When CsF2Na in R-3m (+1.5% biaxial (0001) strain at constant perpendicular cell length) is calculated with GGA-PBE (remark: without LO-TO splitting), the highest optical phonon frequency at Γ is 246 cm⁻¹.
When NVZr2 in P6_3/mmc (lattice fixed to that of Zr2AlN) is calculated with r²SCAN, the net spin moment is 0.47 Bohr magnetons per atom.